Relaxed structures from a DFT study of the fcc Ir(111) / 2 atomic planes of rock-salt TiN(001) / fcc Ir(111) junction

They can include metastable forms and reference structures, such as a clean host or a free molecule. Learned potentials proposed many of the starting structures, and made any amorphous part.

One of the parted halves (Ir80), relaxed in r2SCAN with the first 32 atoms held:
80
Lattice="9.6897 0 0 2.9572 10.4357 0 0 0 39" pbc="T T F"
Ir 4.089 0.236 6.5
Ir 6.696 0.888 6.5
Ir 9.303 1.54 6.5
Ir 2.221 2.192 6.5
Ir 4.828 2.844 6.5
Ir 7.435 3.497 6.5
Ir 10.043 4.149 6.5
Ir 2.96 4.801 6.5
Ir 5.568 5.453 6.5
Ir 8.175 6.106 6.5
Ir 10.782 6.758 6.5
Ir 3.7 7.41 6.5
Ir 6.307 8.062 6.5
Ir 8.914 8.715 6.5
Ir 11.521 9.367 6.5
Ir 4.439 10.019 6.5
Ir 8.19 0.449 8.727
Ir 1.107 1.102 8.727
Ir 3.715 1.754 8.727
Ir 6.322 2.406 8.727
Ir 8.929 3.058 8.727
Ir 1.847 3.71 8.727
Ir 4.454 4.363 8.727
Ir 7.061 5.015 8.727
Ir 9.669 5.667 8.727
Ir 2.586 6.319 8.727
Ir 5.193 6.972 8.727
Ir 7.801 7.624 8.727
Ir 10.408 8.276 8.727
Ir 3.325 8.928 8.727
Ir 5.933 9.581 8.727
Ir 8.54 10.233 8.727
Ir 9.683 0.011 10.943
Ir 2.601 0.663 10.943
Ir 5.208 1.316 10.943
Ir 7.816 1.968 10.943
Ir 10.423 2.62 10.943
Ir 3.34 3.272 10.943
Ir 5.948 3.925 10.943
Ir 8.555 4.577 10.943
Ir 11.162 5.229 10.943
Ir 4.08 5.881 10.943
Ir 6.687 6.533 10.943
Ir 9.294 7.186 10.943
Ir 11.901 7.838 10.943
Ir 4.819 8.49 10.943
Ir 7.426 9.143 10.943
Ir 10.033 9.795 10.943
Ir 4.094 0.226 13.167
Ir 6.701 0.878 13.167
Ir 9.309 1.53 13.167
Ir 2.226 2.183 13.167
Ir 4.834 2.835 13.167
Ir 7.441 3.487 13.167
Ir 10.048 4.139 13.167
Ir 2.966 4.791 13.167
Ir 5.573 5.444 13.167
Ir 8.18 6.096 13.167
Ir 10.787 6.748 13.167
Ir 3.705 7.4 13.167
Ir 6.312 8.053 13.167
Ir 8.919 8.705 13.167
Ir 11.526 9.357 13.167
Ir 4.444 10.009 13.167
Ir 8.196 0.44 15.348
Ir 1.114 1.092 15.348
Ir 3.721 1.744 15.348
Ir 6.328 2.396 15.348
Ir 8.935 3.049 15.348
Ir 1.853 3.701 15.348
Ir 4.461 4.353 15.348
Ir 7.068 5.005 15.348
Ir 9.675 5.658 15.348
Ir 2.592 6.31 15.348
Ir 5.199 6.962 15.348
Ir 7.807 7.614 15.348
Ir 10.414 8.267 15.348
Ir 3.331 8.919 15.348
Ir 5.939 9.571 15.348
Ir 8.546 10.223 15.348

One of the parted halves (Ir80N22Ti22), relaxed in r2SCAN with the first 32 atoms held:
124
Lattice="9.6897 0 0 2.9572 10.4357 0 0 0 39" pbc="T T F"
Ir 2.227 0.599 29.079
Ir 4.834 1.252 29.079
Ir 7.442 1.904 29.079
Ir 10.049 2.556 29.079
Ir 2.966 3.208 29.079
Ir 5.574 3.861 29.079
Ir 8.181 4.513 29.079
Ir 10.788 5.165 29.079
Ir 3.706 5.817 29.079
Ir 6.313 6.47 29.079
Ir 8.92 7.122 29.079
Ir 11.527 7.774 29.079
Ir 4.445 8.426 29.079
Ir 7.052 9.078 29.079
Ir 9.66 9.731 29.079
Ir 12.267 10.383 29.079
Ir 7.816 0.386 31.306
Ir 0.733 1.038 31.306
Ir 3.341 1.69 31.306
Ir 5.948 2.342 31.306
Ir 8.555 2.995 31.306
Ir 1.473 3.647 31.306
Ir 4.08 4.299 31.306
Ir 6.687 4.951 31.306
Ir 9.294 5.604 31.306
Ir 2.212 6.256 31.306
Ir 4.819 6.908 31.306
Ir 7.426 7.56 31.306
Ir 10.034 8.212 31.306
Ir 2.951 8.865 31.306
Ir 5.559 9.517 31.306
Ir 8.166 10.169 31.306
N 1.515 0.848 17.714
N 2.564 7.489 17.715
N 5.468 8.439 17.707
N 8.363 9.386 17.704
N 11.258 10.333 17.705
Ti 6.339 0.831 17.844
N 4.432 1.806 17.75
Ti 9.251 1.778 17.838
Ti 2.48 2.728 17.849
N 7.343 2.756 17.789
N 10.261 3.698 17.77
N 3.51 4.639 17.77
N 6.428 5.583 17.794
N 9.339 6.53 17.754
Ti 4.52 6.562 17.836
Ti 7.433 7.505 17.842
Ti 10.317 8.453 17.839
Ti 3.514 9.389 17.835
Ti 6.407 10.32 17.838
Ti 5.41 3.686 17.94
Ti 8.365 4.644 17.948
Ti 1.602 5.607 17.851
N 6.332 0.837 19.678
N 9.228 1.774 19.679
N 2.459 2.714 19.699
N 1.624 5.622 19.701
N 4.541 6.564 19.677
N 7.439 7.499 19.676
N 10.314 8.439 19.674
N 3.514 9.387 19.673
N 6.409 10.332 19.674
N 5.408 3.684 19.841
N 8.365 4.648 19.851
Ti 6.419 5.632 20.049
Ti 1.392 0.843 20.116
Ti 4.327 1.774 20.102
Ti 7.35 2.708 20.065
Ti 10.311 3.687 20.105
Ti 3.481 4.653 20.097
Ti 9.434 6.561 20.097
Ti 2.681 7.495 20.107
Ti 5.546 8.44 20.138
Ti 11.179 10.332 20.149
Ti 8.364 9.384 20.161
Ir 5.566 3.892 22.085
Ir 8.177 4.545 22.063
Ir 4.843 1.22 22.449
Ir 7.456 1.874 22.427
Ir 10.078 2.544 22.415
Ir 2.98 3.227 22.351
Ir 10.764 5.174 22.378
Ir 3.663 5.857 22.422
Ir 6.289 6.53 22.422
Ir 8.914 7.185 22.443
Ir 11.516 7.793 22.441
Ir 4.43 8.409 22.447
Ir 2.239 0.601 22.452
Ir 7.044 9.064 22.452
Ir 9.672 9.744 22.456
Ir 12.284 10.408 22.459
Ir 6.694 4.911 24.503
Ir 5.962 2.335 24.639
Ir 8.556 2.986 24.617
Ir 1.47 3.634 24.625
Ir 4.087 4.273 24.581
Ir 9.295 5.586 24.599
Ir 7.839 0.371 24.692
Ir 0.765 1.023 24.687
Ir 3.365 1.685 24.668
Ir 2.214 6.253 24.654
Ir 4.823 6.897 24.664
Ir 7.424 7.55 24.672
Ir 10.028 8.212 24.681
Ir 2.945 8.857 24.679
Ir 5.558 9.502 24.687
Ir 8.174 10.152 24.695
Ir 2.593 4.724 26.849
Ir 5.202 5.367 26.834
Ir 7.802 6.015 26.84
Ir 3.723 0.165 26.886
Ir 6.332 0.828 26.874
Ir 8.939 1.483 26.87
Ir 1.857 2.133 26.874
Ir 4.467 2.782 26.873
Ir 7.068 3.434 26.86
Ir 9.67 4.078 26.858
Ir 10.408 6.673 26.864
Ir 3.329 7.327 26.883
Ir 5.935 7.976 26.895
Ir 8.54 8.632 26.9
Ir 11.15 9.289 26.9
Ir 4.071 9.943 26.895
